Simulation summary

Q: What does r2SCAN give for Cd2GeSiO6 (R3) (+1.6% uniaxial strain along [0001])?
A: The total energy per atom referenced to zero strain is 1.887 meV/atom and the stress along the uniaxial loading direction (positive for tension) is 3.493 GPa.

Task: estimate the PET-OMat-S (machine-learned potential) result for CoNiAl₂ (Pm) ((001) biaxial strain, ε∥ = +1.6%, ε⊥ = 0).
Answer: total energy per atom referenced to zero strain 6.475 meV/atom and mean in-plane stress σ∥ (positive = tensile) 4.985 GPa